First-principles data

Calculations on an O atom (bonded to 4 Zn; 3.79 Å from the defect) at an O vacancy holding one H (charge +1; as H on metal; the missing O was bonded to 2 In and 2 Zn; nearest metals In at 2.0 Å, Zn at 2.2 Å, Zn at 2.2 Å, In at 2.6 Å and Zn at 3.2 Å) in glassy InGaZnO4 with HSE06 on r2SCAN geometries (remark: such values missed their lab check; a learned potential made the glass) yield a ¹⁷O quadrupolar coupling constant C_Q of 3.44 MHz.
Calculations on an O atom (bonded to 2 In and 1 Ga at 1.84 to 2.19 Å) in a-In–Ga–Zn–O with cation ratio In:Ga:Zn = 1:3:2 (sample 4, generated by quenching, no defect introduced) with HSE06 on r2SCAN geometries (remark: such values missed their lab check; a learned potential made the glass) yield a ¹⁷O quadrupolar coupling constant C_Q of 5.28 MHz.
Calculations on an O atom (bonded to 1 In, 1 Ga and 1 Zn; 3.10 Å from the defect) at an O vacancy (charge +2; the missing O was bonded to 2 In and 2 Zn; nearest metals In at 2.0 Å, Zn at 2.4 Å, In at 2.5 Å, Zn at 3.2 Å and Zn at 3.3 Å) in a-In–Ga–Zn–O with cation ratio In:Ga:Zn = 1:1:2 with r²SCAN (remark: such values missed their lab check; a learned potential made the glass; includes a lasting rearrangement of the glass) yield a ¹⁷O quadrupolar coupling constant C_Q of 4.75 MHz and a η (EFG) of 0.08.
With r²SCAN, we obtain for an O atom (bonded to 2 In, 1 Ga and 1 Zn at 1.97 to 2.23 Å) in a-In–Ga–Zn–O with cation ratio In:Ga:Zn = 4:2:3 (sample 2, generated by quenching, no defect introduced) (remark: such values missed their lab check; a learned potential made the glass) a ¹⁷O quadrupolar coupling constant C_Q of -3.35 MHz and a η (EFG) of 0.89.
With LAK on r2SCAN geometries, we obtain for an O atom (bonded to 2 In and 2 Zn; 2.92 Å from the defect) at an O vacancy (charge 0; the missing O was bonded to 2 In and 2 Zn; nearest metals Zn at 1.6 Å, In at 1.7 Å, In at 2.4 Å, Zn at 2.4 Å and Zn at 3.7 Å) in a-In–Ga–Zn–O with cation ratio In:Ga:Zn = 2:1:3 (remark: such values missed their lab check; a learned potential made the glass) a ¹⁷O quadrupolar coupling constant C_Q of -3.12 MHz.
With LAK on r2SCAN geometries, we obtain for an O atom (bonded to 1 Ga and 3 Zn; 3.20 Å from the defect) at an O vacancy holding one H (charge -1; as H on metal; the missing O was bonded to 1 Ga and 2 Zn; nearest metals Zn at 1.8 Å, Zn at 2.1 Å, Zn at 2.7 Å, Zn at 2.7 Å and Ga at 2.9 Å) in amorphous gallium zinc oxide with an atomic Ga:Zn ratio of 1:5 (remark: such values missed their lab check; a learned potential made the glass; metals trap two of the electrons, and in HSE06 such forms are almost never as stable as charge +1) a ¹⁷O quadrupolar coupling constant C_Q of -3.20 MHz.
Calculations on an O atom (bonded to 4 In; 2.99 Å from the defect) at an O vacancy holding one H (charge +1; as H on metal; the missing O was bonded to 3 In; nearest metals In at 2.0 Å, In at 2.1 Å, In at 2.5 Å, Ga at 3.2 Å and In at 3.5 Å) in amorphous indium gallium oxide with an atomic In:Ga ratio of 1:1 with LAK on r2SCAN geometries (remark: such values missed their lab check; a learned potential made the glass) yield a ¹⁷O quadrupolar coupling constant C_Q of 1.37 MHz.
Calculations on an O atom (bonded to 2 In and 2 Zn; 2.86 Å from the defect) at an O vacancy holding one H (charge +1; as H on metal; the missing O was bonded to 2 In and 2 Zn; nearest metals In at 2.1 Å, Zn at 2.2 Å, Zn at 2.6 Å, In at 2.6 Å and Zn at 3.3 Å) in amorphous indium zinc oxide with an atomic In:Zn ratio of 2:1 with HSE06 on r2SCAN geometries (remark: such values missed their lab check; a learned potential made the glass) yield a ¹⁷O quadrupolar coupling constant C_Q of -1.26 MHz.
With LAK on r2SCAN geometries, we obtain for an O atom (bonded to 3 In and 1 Zn at 2.08 to 2.15 Å) in a-In–Ga–Zn–O with cation ratio In:Ga:Zn = 5:1:3 (sample 4, generated by quenching, no defect introduced) (remark: such values missed their lab check; a learned potential made the glass) a ¹⁷O quadrupolar coupling constant C_Q of 1.54 MHz.
Calculations on an O atom (bonded to 1 In and 2 Ga at 1.85 to 2.17 Å) in a-In–Ga–Zn–O with cation ratio In:Ga:Zn = 2:3:1 (sample 2, generated by quenching, no defect introduced) with LAK on r2SCAN geometries (remark: such values missed their lab check; a learned potential made the glass) yield a ¹⁷O quadrupolar coupling constant C_Q of 5.07 MHz.
With HSE06 on r2SCAN geometries, we obtain for an O atom (bonded to 4 In at 2.15 to 2.27 Å) in amorphous In2O3 (defect-free, quenched sample 3) (remark: such values missed their lab check; a learned potential made the glass) a ¹⁷O quadrupolar coupling constant C_Q of -1.81 MHz.
Calculations on an O atom (bonded to 2 In and 1 Ga; 2.84 Å from the defect) at an O vacancy (charge 0; the missing O was bonded to 2 In and 1 Ga; nearest metals Ga at 1.6 Å, In at 2.0 Å, In at 2.2 Å, Ga at 3.0 Å and In at 3.5 Å) in amorphous indium gallium oxide with an atomic In:Ga ratio of 3:1 with r²SCAN (remark: such values missed their lab check; a learned potential made the glass) yield a ¹⁷O quadrupolar coupling constant C_Q of 5.22 MHz and a η (EFG) of 0.41.
With r²SCAN, we obtain for an O atom (bonded to 4 In; 3.00 Å from the defect) at an O vacancy holding one H (charge +1; as H on metal; the missing O was bonded to 3 In; nearest metals In at 1.9 Å, In at 2.2 Å, In at 2.8 Å, In at 3.3 Å and In at 3.6 Å) in a-In–Ga–Zn–O with cation ratio In:Ga:Zn = 10:1:1 (remark: such values missed their lab check; a learned potential made the glass) a ¹⁷O quadrupolar coupling constant C_Q of 1.93 MHz and a η (EFG) of 0.78.
With HSE06 on r2SCAN geometries, we obtain for an O atom (bonded to 1 In and 2 Zn at 1.84 to 2.05 Å) in a-In–Ga–Zn–O with cation ratio In:Ga:Zn = 1:1:4 (sample 3, generated by quenching, no defect introduced) (remark: such values missed their lab check; a learned potential made the glass; the sign means little, as η is near 1) a ¹⁷O quadrupolar coupling constant C_Q of 3.77 MHz.
With LAK on r2SCAN geometries, we obtain for an O atom (of a hydroxyl; neighbours Ga at 1.96 Å (which has 5 O), Ga at 1.98 Å (5 O); H at 0.969 Å; 0.97 Å from the defect) at interstitial H (charge -1; as a hydroxyl; nearest metals Ga at 2.3 Å, Ga at 2.4 Å, Ga at 2.4 Å, Ga at 2.9 Å and Ga at 3.0 Å) in amorphous gallium zinc oxide with an atomic Ga:Zn ratio of 5:1 (remark: such values missed their lab check; a learned potential made the glass; metals trap two of the electrons, and in HSE06 such forms are almost never as stable as charge +1; the sign means little, as η is near 1) a ¹⁷O quadrupolar coupling constant C_Q of -6.58 MHz and a η (EFG) of 0.96.
Calculations on an O atom (neighbours In at 2.13 Å (which has 5 O), In at 2.20 Å (6 O), In at 2.22 Å (5 O), In at 2.52 Å (6 O); 2.34 Å from the defect) at an O vacancy (charge +2; the missing O was bonded to 3 In and 1 Zn; nearest metals In at 2.1 Å, Zn at 2.1 Å, In at 2.3 Å, In at 2.7 Å and In at 3.3 Å) in amorphous In-Ga-Zn oxide (In:Ga:Zn = 2:1:2) with LAK on r2SCAN geometries (remark: such values missed their lab check; a learned potential made the glass) yield a ¹⁷O quadrupolar coupling constant C_Q of 3.93 MHz and a η (EFG) of 0.34.
With r2SCAN with semicore states, we obtain for an O atom (bonded to 3 In at 2.05 to 2.15 Å) in a-In–Ga–Zn–O with cation ratio In:Ga:Zn = 4:1:1 (sample 2, generated by quenching, no defect introduced) (remark: such values missed their lab check; a learned potential made the glass) a ¹⁷O quadrupolar coupling constant C_Q of 5.09 MHz.
With r²SCAN, we obtain for an O atom (bonded to 3 Ga; 3.06 Å from the defect) at an O vacancy holding two H (charge +2; as one H on metal and a hydroxyl; the missing O was bonded to 3 Ga; nearest metals Ga at 1.6 Å, Ga at 2.0 Å, Ga at 2.3 Å, Zn at 3.1 Å and Ga at 3.2 Å) in amorphous Ga-Zn oxide (Ga:Zn = 2:1) (remark: such values missed their lab check; a learned potential made the glass) a ¹⁷O quadrupolar coupling constant C_Q of 6.54 MHz and a η (EFG) of 0.40.
With r²SCAN, we obtain for an O atom (bonded to 4 In; 2.90 Å from the defect) at interstitial H (charge -1; as H on metal; nearest metals Zn at 1.7 Å, In at 1.9 Å, Zn at 2.5 Å, Zn at 3.2 Å and In at 3.3 Å) in amorphous indium zinc oxide with an atomic In:Zn ratio of 1:1 (remark: such values missed their lab check; a learned potential made the glass; usually not the lowest form at this charge) a ¹⁷O quadrupolar coupling constant C_Q of 2.11 MHz and a η (EFG) of 0.68.
Calculations on an O atom (bonded to 4 In; 3.04 Å from the defect) at an O vacancy (charge 0; the missing O was bonded to 3 In and 1 Zn; nearest metals Zn at 1.6 Å, In at 1.9 Å, In at 2.5 Å, In at 2.9 Å and In at 3.1 Å) in amorphous In-Ga-Zn oxide (In:Ga:Zn = 3:1:2) with LAK on r2SCAN geometries (remark: such values missed their lab check; a learned potential made the glass; it may ionize in a larger cell) yield a ¹⁷O quadrupolar coupling constant C_Q of -3.11 MHz.
Calculations on an O atom (bonded to 3 Ga at 1.88 to 2.06 Å) in glassy Ga2O3 (sample 1, generated by quenching, no defect introduced) with r2SCAN with semicore states (remark: such values missed their lab check; a learned potential made the glass) yield a ¹⁷O quadrupolar coupling constant C_Q of 5.13 MHz.
With HSE06 on r2SCAN geometries, we obtain for an O atom (bonded to 2 In and 1 Ga; 3.66 Å from the defect) at interstitial H (charge -1; as H on metal; nearest metals In at 1.9 Å, In at 2.0 Å, Ga at 2.6 Å, Ga at 3.1 Å and In at 3.1 Å) in a-In–Ga–Zn–O with cation ratio In:Ga:Zn = 2:2:1 (remark: such values missed their lab check; a learned potential made the glass; usually not the lowest form at this charge) a ¹⁷O quadrupolar coupling constant C_Q of 4.69 MHz.
Calculations on an O atom (of a hydroxyl; neighbours Ga at 1.90 Å (which has 3 O), Ga at 2.02 Å (5 O); H at 0.976 Å; 0.98 Å from the defect) at an O vacancy holding two H (charge +2; as one H on metal and a hydroxyl; the missing O was bonded to 2 Ga and 2 Zn; nearest metals Ga at 1.8 Å, Zn at 2.6 Å, Zn at 2.9 Å, Ga at 3.0 Å and Zn at 3.1 Å) in amorphous gallium zinc oxide with an atomic Ga:Zn ratio of 1:1 with r²SCAN (remark: such values missed their lab check; a learned potential made the glass) yield a ¹⁷O quadrupolar coupling constant C_Q of 7.15 MHz and a η (EFG) of 0.67.
With HSE06 on r2SCAN geometries, we obtain for an O atom (bonded to 1 In and 3 Zn; 3.55 Å from the defect) at an O vacancy (charge 0; the missing O was bonded to 3 In and 2 Zn; nearest metals In at 1.5 Å, Zn at 2.2 Å, Zn at 2.3 Å, In at 2.6 Å and In at 2.6 Å) in amorphous In-Zn oxide (In:Zn = 1:5) (remark: such values missed their lab check; a learned potential made the glass) a ¹⁷O quadrupolar coupling constant C_Q of 2.03 MHz.